[r²SCAN] LiAgGa2S4 (I-4): total magnetic moment per atom = 0.00 μB/atom
[r²SCAN] CuSe (P-6m2): total magnetic moment per atom = 0.00 μB/atom
[r²SCAN] Sr2BiSbO6 (P21/c): total magnetic moment per atom = 0.00 μB/atom
[GGA-PBEsol] LiTaPd2 (I4/mmm): total magnetic moment per atom = 0.00 μB/atom